Calculated properties

According to r²SCAN, Al2Ta3Si4 (Fddd, #70) has a volume per atom of 15.0 Å³/atom.

According to r²SCAN, InLa2 (P6_3/mmc, #194) (without spin polarization) has a ΔH_f of -0.48 eV per atom.

According to r2SCAN+D4, CF4 (C2/c) has a D_calc of 2.32 g/cm³ and a ΔE vs. competing phases of -1146 meV atom⁻¹.

According to HSE, Ag2Ga2Se3S (C2) has a calculated E_g of 1.65 eV.

At the r²SCAN level, the (11-26) surface plane of GaFe6 (R-3m, #166) shows a surface energy of 2.41 J/m2.

According to a photovoltaic cell's simulation (drift-diffusion, with HSE06's gap and AMSET on r2SCAN's bands), BaTe3 (P-42_1m, #113) has a PCE under a 638 nm laser of 35.59 %, a FF (laser, λ = 638 nm) of 80 %, an I_sc per watt of incident laser power at 638 nm of 490 mA/W and a Voc (638 nm laser) of 0.91 V.

At the diffusion Monte Carlo on cohesion (with LDA's fixed nodes, against r2SCAN) level, Al2Sr3O6 (R-3, #148) shows a DMC correction to the cohesive energy of -0.07 eV per atom.

According to HSE, Fe5Ni2Li5O12 (C2, #5) has a calculated E_g of 2.73 eV.